Simulation summary

Cs2LiNF6 [Fm-3m], at 6 GPa by GLLB-SC (remark: doubtful) -> hole effective mass (harmonic mean over directions) 5.991 m_e
ZnBeSe2 [Cm], +1.6% strain along the [010] axis, no transverse cell relaxation by PBEsol -> hole effective mass (harmonic mean over directions) 0.348 m_e, strain energy per atom 1.793 meV atom⁻¹, σ (uniaxial, tension positive) 1.959 GPa
CdGdAsO [P4/nmm] by v2-sregTM -> hole effective mass (harmonic mean over directions) 0.310 m_e, maximum local spin moment 6.782 μ_B
Tl4SrBaO4 [P2/m] by LDA -> hole effective mass (harmonic mean over directions) 0.576 m_e
K5NaP2 [P3m1] by PBEsol (remark: doubtful: the gap is so narrow that the bands may be inverted) -> hole effective mass (harmonic mean over directions) 1.716 m_e
C10H2F4O2Te [P-1] by HSE06+D3 (remark: doubtful) -> hole effective mass (harmonic mean over directions) 6.093 m_e
double perovskite Sr2AlTaO6 [Fm-3m], +0.5% biaxial strain in the (110) plane by vdW-DF3-opt2 -> hole effective mass (harmonic mean over directions) 1.148 m_e
Sr2Nb2O7 [Cmc21], -0.8% uniaxial strain along [001] by PBEsol (remark: doubtful) -> hole effective mass (harmonic mean over directions) 1.849 m_e
perfluoromethane phase II, at 8 gigapascals by rVV10 (remark: doubtful) -> hole effective mass (harmonic mean over directions) 5.977 m_e
Zn5HgTe6 [P3m1] by r²SCAN -> hole effective mass (harmonic mean over directions) 0.264 m_e
SrHfSb2O8 [P-3], on the lattice of SrHfP2O8 by LDA (remark: doubtful) -> hole effective mass (harmonic mean over directions) 1.960 m_e
Pt2ZrSSe5 [Cm] by r2SCAN+D3(BJ) -> hole effective mass (harmonic mean over directions) 0.865 m_e